{"compound": "wurtzite AlN co-doped with Ca (8.33% of cation sites) and Zr (8.33% of cation sites)", "system": "(0001) film, -1% biaxial strain, one Al40Ca4Zr4N48 SQS, single-domain", "method": "r2SCAN", "remark": "not checked against measurements", "piezoelectric tensor component e33 [C m⁻²]": 1.45, "piezoelectric tensor component e31 [C m⁻²]": -0.68, "piezoelectric tensor component e15 [C m⁻²]": -0.42, "effective thin-film piezoelectric coefficient e31,f [C m⁻²]": -1.22}
{"compound": "α-Al2O3", "system": "ruthenium-on-aluminum substitution (Ru_{Al}), q = -1", "method": "r2SCAN", "distance of the ruthenium atom from its nominal lattice position [Å]": 0.08}